DFT results

Task: estimate the r2SCAN result for Ir diffusion by exchange with a vacancy in Ti (P63/mmc) (on the Ti sublattice, in a pair with one Ti vacancy).
Answer: Ir magnetic moment in the lowest-energy configuration 0 Bohr magnetons, relaxation volume Ω_rel of the lowest-energy state -12.9 Å3 and shortest Ir-Ti distance in the lowest-energy state 2.63 Å